Simulation summary

Crystal & Symmetry & Functional & γ (r2SCAN, with SOC correction if any) [mJ/(mol K²)] \\
\hline
intermetallic Mg₂Cu₃Be & P6₃/mmc, no. 194 & r2SCAN with the coupling to phonons & 6.82 \\